Computed values

MnCuGa2 in P4/mmm, no. 123
functional: MS2
net magnetization: 0.62 μ_B/atom

PbCaFe2O6 in P4/mmm, no. 123
functional: PBEsol
net magnetization: 0.71 μ_B/atom

Co2Si in Fm-3m, no. 225
functional: PBEsol
net magnetization: 0.18 μ_B/atom

MnFe3 in C2/m, +4.5% uniaxial strain along [001]
functional: RPBE
net magnetization: 0.00 μ_B/atom